Computed values

crystal & space group & case & method & energy of substitution [eV] \\
\hline
Mg4IrZn & I4/m & Ag substituting for Ir, 1 in 10 & PET-OMAD-S (machine-learned potential) & 0.82 \\
Cs2RbAlCl6 & Fm-3m & Sr substituting for Rb, 1 in 4 & r2SCAN & 1.12 \\